The oxygen–oxygen complex (O<sub>i</sub>–O<sub>i</sub>) in 4H-carborundum (P6<sub>3</sub>mc, No. 186) (4H polytype, charge -2, Cs symmetry, local vibrational mode: the only one found about its light atoms, an asymmetric C-O-Si stretch) was studied in r²SCAN, where its fraction of the mode's kinetic energy on the defect O atom nearest to C equals 0.65, its mode KE fraction on one C (1.44 Å from defect O) equals 0.24, its mode KE fraction on one Si (1.63 Å from defect O) equals 0.06 and its angle relative to the crystallographic c direction at which the defect's oxygen closest to carbon vibrates equals 74 degrees.
Within r²SCAN, the arsenic–carbon complex (As<sub>C</sub>–C<sub>i</sub>) in cubic diamond (carbon) (charge 0, Cs symmetry, local vibrational mode: the highest of 4 found about its light atoms, mainly a stretch of C-C) (remark: the defect's name may not fit its relaxed structure; the defect has a further local mode, which wasn't calculated) is found to have a fraction of the mode's kinetic energy on one C atom 1.33 Å from the defect C atom of 0.54, a fractional contribution of the defect's carbon atom to the kinetic energy of the mode of 0.38, a fraction of the mode's kinetic energy on a nearby C atom of 0.07 and a displacement angle θ relative to ⟨100⟩ (defect C) of 11 degrees.
Within r²SCAN, the fluorine–hydrogen complex (F<sub>i</sub>–H<sub>i</sub>) in wurtzite gallium mononitride (charge 0, Cs symmetry, local vibrational mode: the 8th highest of 8, mainly a stretch of Ga-F, in a phonon gap) is found to have a fractional contribution of the defect's fluorine atom to the kinetic energy of the mode of 0.70, a mode KE fraction on one Ga (1.95 Å from defect F) of 0.06, a proportion of the vibrational mode's kinetic energy carried by an N neighbour 2.43 Å away from the F of the defect (greater share of 2 such neighbours) of 0.04, a proportion of the vibrational mode's kinetic energy carried by an N neighbour 2.43 Å away from the F of the defect (lesser share of 2 such neighbours) of 0.04 and an angle between the c axis and the displacement of the defect F atom of 31 degrees.
Within r²SCAN, the silicon–hydrogen complex (Si<sub>In</sub>–H<sub>i</sub>) in cubic diindium trioxide (charge +2, C1 symmetry, local vibrational mode: the 6th highest of 7) is found to have a fractional contribution of the defect's silicon atom to the kinetic energy of the mode of 0.32, a mode kinetic energy fraction on O at 1.70 Å from the defect's Si of 0.30, a mode kinetic energy fraction on O at 1.69 Å from the defect's Si of 0.28 and a displacement angle θ relative to ⟨100⟩ (defect Si) of 15 degrees.
The boron–magnesium complex (B<sub>Si</sub>–Mg<sub>Si</sub>) in alpha-quartz silicon(IV) oxide (P3<sub>2</sub>21, No. 154) (charge 0, C1 symmetry, local vibrational mode: the 4th highest of 4, in a phonon gap) was studied in r²SCAN (remark: may lie within the host's longitudinal optical band), where its squared amplitude of the normalised mass-weighted eigenvector on a nearby Si atom (highest value among 3 such atoms) equals 0.28, its proportion of the vibrational mode's kinetic energy carried by an O neighbour 1.36 Å away from the B of the defect (greater share of 2 such neighbours) equals 0.22, its fractional contribution of the defect's boron atom to the kinetic energy of the mode equals 0.15, its mode kinetic energy fraction on the 2nd-largest contributor of 3 nearby Si atoms equals 0.10, its proportion of the vibrational mode's kinetic energy carried by an O neighbour 1.36 Å away from the B of the defect (lesser share of 2 such neighbours) equals 0.08 and its fraction of the mode's kinetic energy on a nearby Si atom (3rd largest contribution among 3 such atoms) equals 0.04.
Within r²SCAN, a silicon self-interstitial in zinc-blende SiGe (an ordered alloy, charge 0, C1 symmetry, local vibrational mode: the 2nd highest of 4) is found to have a fractional contribution of the defect's silicon atom to the kinetic energy of the mode of 0.47, a fraction of the mode's kinetic energy on one Si atom 2.37 Å from the defect Si atom of 0.24, a proportion of the vibrational mode's kinetic energy localised on the silicon neighbour with the greater share among the 2 at 2.35 Å from the defect's silicon of 0.18, a fraction of the mode's kinetic energy on a Si atom 2.35 Å from the defect Si (smaller fraction of 2 such atoms) of 0.07 and a displacement angle θ relative to ⟨110⟩ (defect Si) of 18 degrees.
The nitrogen–niobium complex (N<sub>S</sub>–Nb<sub>Mo</sub>) in 2H-moly disulfide (P6<sub>3</sub>/mmc, No. 194) (2H polytype, at the measured lattice, charge 0, Cs symmetry, local vibrational mode: the 4th highest of 4, mostly of atoms other than the defect's N, in a phonon gap) was studied in r²SCAN, where its fraction of the mode's kinetic energy on a Mo atom 1.99 Å from the defect's N atom (larger fraction of 2 such atoms) equals 0.20, its mode KE fraction on one Mo at 1.99 Å from defect N (lower of 2 values) equals 0.20, its mode KE fraction on one Nb (2.02 Å from defect N) equals 0.20 and its fractional contribution of the defect's nitrogen atom to the kinetic energy of the mode equals 0.03.
Within r²SCAN, B on Si's site next to interstitial O in diamond cubic Si (Fd-3m) (charge -1, C1 but nearly Cs symmetry, local vibrational mode: the 5th highest of 5) is found to have a fractional contribution of the defect's boron atom to the kinetic energy of the mode of 0.78, a fraction of the mode's kinetic energy on a Si atom 2.09 Å from the defect's B atom (larger fraction of 2 such atoms) of 0.09, a mode KE fraction on one Si at 2.09 Å from defect B (lower of 2 values) of 0.09 and a displacement angle θ relative to ⟨110⟩ (defect B) of 1 degrees.
Within r²SCAN, the zirconium–oxygen complex (Zr<sub>Hf</sub>–O<sub>i</sub>) in monoclinic hafnium(IV) oxide (P2<sub>1</sub>/c, No. 14) (charge 0, at a 3-fold site of O, C1 symmetry, local vibrational mode: the only one, mainly a stretch of O-O) is found to have a normalised kinetic energy distribution (KED) weight in the mode for a neighbouring O atom 1.48 Å away from the defect's O of 0.50 and a fractional contribution of the defect's oxygen atom to the kinetic energy of the mode of 0.49.
The boron–hydrogen complex (B<sub>Al</sub>–H<sub>i</sub>) in w-aluminium nitride (charge +1, Cs symmetry, local vibrational mode: the 3rd highest of 3) was studied in r²SCAN, where its fractional contribution of the defect's boron atom to the kinetic energy of the mode equals 0.54, its KE(N)/KE(mode) for N at 1.53 Å from defect B (maximum over 3 such atoms) equals 0.11, its fractional contribution to the mode's kinetic energy from the 2nd largest contributor of 3 nitrogen atoms 1.53 Å from the defect's boron equals 0.07, its fractional contribution of the defect's hydrogen atom to the kinetic energy of the mode equals 0.05, its fraction of the mode's kinetic energy on an N atom 1.53 Å from the defect's B (3rd largest fraction among 3 such atoms) equals 0.04 and its angle between the c axis and the displacement of the defect B atom equals 51 degrees.
Within r²SCAN, the sulfur–hydrogen complex (S<sub>O</sub>–H<sub>i</sub>) in zincite (zinc monoxide) (charge +1, Cs symmetry, local vibrational mode: the 3rd highest of 4 found about its light atoms, a bend or wag of H across its bond to O) (remark: further local modes may be missing) is found to have a fractional contribution of the defect's hydrogen atom to the kinetic energy of the mode of 0.86, a mode kinetic energy fraction on O at 0.98 Å from the defect's H of 0.12 and an angle between the c axis and the displacement of the defect H atom of 90 degrees.
The beryllium–hydrogen complex (Be<sub>In</sub>–H<sub>i</sub>) in cubic indium monophosphide (F-43m, No. 216) (charge 0, C3v symmetry, local vibrational mode: the 5th highest of 7 found about its light atoms, in a phonon gap) was studied in r²SCAN (remark: further local modes may be missing), where its fractional contribution of the defect's beryllium atom to the kinetic energy of the mode equals 0.35, its largest single-atom fractional contribution to the mode kinetic energy among the 3 P neighbors 2.17 Å away from the Be of the defect equals 0.16, its squared amplitude of the normalized mass-weighted eigenvector on a P atom 2.17 Å from the defect Be, 2nd largest of 3 such values equals 0.15, its 3rd largest fractional contribution to the mode kinetic energy among the 3 P neighbors 2.17 Å away from the Be of the defect equals 0.15 and its displacement angle θ relative to ⟨111⟩ (defect Be) equals 1 degrees.
Within r²SCAN, C on O's site next to interstitial H in β-Ga2O3 (C2/m) (charge -1, at a 3-fold site of O, Cs symmetry, local vibrational mode: the 4th highest of 4, mainly a stretch of Ga-C) (remark: may lie within the host's longitudinal optical band) is found to have a fractional contribution of the defect's carbon atom to the kinetic energy of the mode of 0.45, a fractional contribution of the defect's hydrogen atom to the kinetic energy of the mode of 0.41 and a mode KE fraction on one Ga (1.88 Å from defect C) of 0.04.
P on Si's site next to a vacancy of Si in beta-Si3N4 (P63/m) (charge -3, Cs symmetry, local vibrational mode: the 3rd highest of 3 found about its light atoms, mostly of atoms other than the defect's P, in a phonon gap) was studied in r²SCAN (remark: further local modes may be missing; may lie within the host's longitudinal optical band), where its KE(N)/KE(mode) for N at 1.72 Å from defect P (maximum over 3 such atoms) equals 0.46, its fractional contribution to the mode's kinetic energy from the 2nd largest contributor of 3 nitrogen atoms 1.72 Å from the defect's phosphorus equals 0.11, its fractional contribution of the defect's phosphorus atom to the kinetic energy of the mode equals 0.07 and its fraction of the mode's kinetic energy on an N atom 1.72 Å from the defect's P (3rd largest fraction among 3 such atoms) equals 0.05.
The hafnium–hydrogen complex (Hf<sub>Zr</sub>–H<sub>i</sub>) in monoclinic zirconium(IV) oxide (P2<sub>1</sub>/c, No. 14) (charge +1, C1 symmetry, local vibrational mode: the highest of 2, mainly a stretch of O-H) was studied in r²SCAN, where its fractional contribution of the defect's hydrogen atom to the kinetic energy of the mode equals 0.94 and its mode kinetic energy fraction on O at 0.98 Å from the defect's H equals 0.06.
The carbon–carbon complex (C<sub>Al</sub>–C<sub>Al</sub>) in sapphire (aluminum(III) oxide) (charge -4, C1 symmetry, local vibrational mode: the 4th highest of 5, shared by the defect's C and C) was studied in r²SCAN, where its E<sub>kin</sub>(atom)/E<sub>kin</sub>(mode) for the other of the two C atoms in the defect equals 0.33, its mode kinetic energy fraction on one of the two defect C atoms equals 0.25, its mode kinetic energy fraction on O at 1.36 Å from the defect's C equals 0.15, its mode kinetic energy fraction on O at 1.44 Å from the defect's C equals 0.10, its mode kinetic energy fraction on O at 1.31 Å from the defect's C equals 0.09 and its mode kinetic energy fraction on Al at 1.90 Å from the defect's C equals 0.04.
Within r²SCAN, a vacancy of W next to interstitial H in 2H-WSe2 (P63/mmc) (2H polytype, at the measured lattice, charge -1, C2v symmetry, local vibrational mode: the 3rd highest of 3, a bend or wag of H across its bonds to W and W) (remark: the ground state's spin is unsure; may depend on the cell's size and k-points) is found to have a fractional contribution of the defect's hydrogen atom to the kinetic energy of the mode of 0.99 and an angle between the c axis and the displacement of the defect H atom of 0 degrees.
Within r²SCAN, the fluorine–hydrogen complex (F<sub>O</sub>–H<sub>i</sub>) in zircon-type ZrSiO<sub>4</sub> (charge -1, C1 symmetry, local vibrational mode: the 4th highest of 4, in a phonon gap) is found to have a fraction of the mode's kinetic energy on a nearby O atom (larger contribution of 2 such atoms) of 0.28, a fractional contribution of the defect's hydrogen atom to the kinetic energy of the mode of 0.24, a mode KE fraction on one Si (1.46 Å from defect H) of 0.18, a fraction of the mode's kinetic energy on a nearby O atom (smaller contribution of 2 such atoms) of 0.17 and an angle between the c axis and the displacement of the defect H atom of 34 degrees.
Within r²SCAN, a hydrogen interstitial in sphalerite zinc monoselenide (charge +1, C3v symmetry, local vibrational mode: the 2nd highest of 2, a bend or wag of H across its bond to Se, 2-fold degenerate) is found to have a fractional contribution of the defect's hydrogen atom to the kinetic energy of the mode of 0.89 and a mode KE fraction on one Se (1.47 Å from defect H) of 0.04.
The vacancy–hydrogen complex (V<sub>O</sub>–H<sub>i</sub>) in rutile tin(IV) oxide (charge +1, C2v symmetry, local vibrational mode: the 2nd highest of 3) was studied in r²SCAN (remark: the H fills the vacancy), where its fractional contribution of the defect's hydrogen atom to the kinetic energy of the mode equals 0.80, its mode kinetic energy fraction on O at 2.56 Å from the defect's H equals 0.02 and its angle between the c axis and the displacement of the defect H atom equals 0 degrees.
Within r²SCAN, Si on Y's site in cubic Y2O3 (Ia-3) (charge +1, C2 symmetry, local vibrational mode: the 2nd highest of 4) is found to have a fractional contribution of the defect's silicon atom to the kinetic energy of the mode of 0.32, a proportion of the vibrational mode's kinetic energy carried by an O neighbour 1.69 Å away from the Si of the defect (greater share of 2 such neighbours) of 0.32, a proportion of the vibrational mode's kinetic energy carried by an O neighbour 1.69 Å away from the Si of the defect (lesser share of 2 such neighbours) of 0.29 and a displacement angle θ relative to ⟨100⟩ (defect Si) of 2 degrees.
The silicon–hydrogen complex (Si<sub>Ga</sub>–H<sub>i</sub>) in CuAu-type GaInAs<sub>2</sub> (In and Ga in alternate (001) planes (the real alloy is mostly random), charge 0, Cs symmetry, local vibrational mode: the 5th highest of 5, an asymmetric As-Si-As stretch) was studied in r²SCAN, where its fractional contribution of the defect's silicon atom to the kinetic energy of the mode equals 0.82, its proportion of the vibrational mode's kinetic energy carried by an As neighbour 2.41 Å away from the Si of the defect (greater share of 2 such neighbours) equals 0.08, its proportion of the vibrational mode's kinetic energy carried by an As neighbour 2.41 Å away from the Si of the defect (lesser share of 2 such neighbours) equals 0.08 and its angle between the c axis and the displacement of the defect Si atom equals 90 degrees.